- RuO4 adsorbed on silicon (100)-(2×1) terminated with one Cl per dimer atom, coverage 0.85 per nm², intact: HSE06-D3//r²SCAN+rVV10 (remark: not checked against measurements; at best metastable, as a reacted form is lower in r2SCAN+rVV10; a bond of the surface opens) adsorption energy (negative if bound) -2.45 eV
- HBr on GaN(0001) where each top Ga atom carries either OH (three in four) or H2O (one in four), coverage 0.95 per nm², intact: ωB97M-V//r²SCAN+rVV10 (remark: not checked against measurements; the slab has an unscreened polarization field; the surface is metastable, as it has a lower form; at best metastable, as a reacted form is lower in r2SCAN+rVV10) adsorption energy (negative if bound) -0.19 eV
- SiHCl3 adsorbed on the Si-terminated (112) surface of tetragonal MoSi2: RPBE//rev-vdW-DF2 (remark: the same calculation in rev-vdW-DF2 missed its lab check) adsorption energy (negative if bound) 0.22 eV, formation energy (against HCl(g), SiH4(g) and H2(g)) -1.92 eV
- AsH3 adsorbed on α-cristobalite SiO2(101) with 2.4 OSiMe3 and 2.4 OH per nm², coverage 0.61 per nm², intact: ωB97M-V//r²SCAN+rVV10 (remark: not checked against measurements; one of several forms of this termination) adsorption energy (negative if bound) -0.38 eV
- MoCl4 adsorbed on Mo(110) precovered with 7.1 CH3 per nm², 1.12 nm² cell: optB88-vdW//rev-vdW-DF2 (remark: the same calculation in rev-vdW-DF2 missed its lab check on clean surfaces) adsorption energy (negative if bound) -2.15 eV
- H2O2 adsorbed on bare cubic TaN(100), distorted, coverage 0.65 per nm², intact: r²SCAN+rVV10 (remark: this method missed its lab check; the thin slab distorts; the surface is metastable, as it has a lower form; at best metastable, as a reacted form is lower in r2SCAN+rVV10) adsorption energy (negative if bound) -1.22 eV
- SiFI3 adsorbed on Si-terminated IrSi(011) (axes b < a < c): r²SCAN+rVV10//rev-vdW-DF2 (remark: the same calculation in rev-vdW-DF2 missed its lab check; some starts fell apart, so it may be short-lived) adsorption energy (negative if bound) -0.90 eV, formation energy (against HF(g), SiH4(g), HI(g) and H2(g)) -4.23 eV
- NbCl5 adsorbed on Ir(111), with a quarter layer of O in fcc hollows (2×2), coverage 0.98 per nm², intact: rev-vdW-DF2 (remark: not checked against measurements; partly dissociated, with a bond stretched by over 18%; at best metastable, as a reacted form is lower in r2SCAN+rVV10; a bond of the surface opens) adsorption energy (negative if bound) -2.55 eV
- SF4/α-Al2O3(0001) adsorption system, fluorinated surface with 15.3 bridging fluorine atoms/nm², coverage 0.73 per nm², intact: RPBE-D3//r²SCAN+rVV10 (remark: not checked against measurements) adsorption energy (negative if bound) -0.21 eV
- CF2 adsorbed on amorphous HfO2 with 6.7 OH per nm², coverage 0.84 per nm², intact: RPA+rSE@PBEsol//r²SCAN+rVV10 (remark: not checked against measurements; partly dissociated, with a bond stretched by over 18%; one small patch, and a learned potential made the glass; at best metastable, as a reacted form is lower in r2SCAN+rVV10; a bond of the surface opens) adsorption energy (negative if bound) -1.30 eV
- CH3F adsorbed on the Si-terminated CoSi2(111) surface: RPBE//rev-vdW-DF2 (remark: the same calculation in rev-vdW-DF2 missed its lab check) adsorption energy (negative if bound) 0.07 eV, formation energy (against CH4(g), HF(g) and H2(g)) 1.28 eV
- RuOF adsorbed on Ru(0001) precovered with 23.6 B per nm², 1.02 nm² cell: optB88-vdW//rev-vdW-DF2 (remark: the same calculation in rev-vdW-DF2 missed its lab check on clean surfaces; a pose with a barely broken bond is lower; an adsorbed state may be short-lived; the layer has a lower arrangement that the search missed; the search may have missed a lower arrangement of the layer) adsorption energy (negative if bound) -6.43 eV, change in adsorption energy from the clean surface (positive if weaker) -1.53 eV
- CO adsorbed on TiN(111) with O occupying all sites of the next N layer, coverage 1.08 per nm², intact: vdW-DF2 (remark: not checked against measurements; an idealized termination) adsorption energy (negative if bound) -0.13 eV
- adsorbed AlCl3 on β-Si3N4(0001) with surface densities of 6.0 nm⁻² NH2 and 6.0 nm⁻² NH, coverage 0.67 per nm², intact: RPA@PBEsol//r²SCAN+rVV10 (remark: not checked against measurements; counts from the monomer, though the vapour can be largely dimers) adsorption energy (negative if bound) -2.17 eV
- Rh(MeCp)(chd) adsorbed on Rh(211), chd: 1,3-cyclohexadiene: RPBE//rev-vdW-DF2 (remark: the same calculation in rev-vdW-DF2 missed its lab check) adsorption energy (negative if bound) -0.07 eV, formation energy (against Rh(s), CH4(g) and H2(g)) 14.52 eV
- CO* on Ni/Si-terminated NiSi(111) with Si* preadsorbed at 13.0 nm⁻², 1.16 nm² cell: optB88-vdW//rev-vdW-DF2 (remark: the same calculation in rev-vdW-DF2 missed its lab check on clean surfaces) adsorption energy (negative if bound) -0.29 eV, change in adsorption energy from the clean surface (positive if weaker) 0.69 eV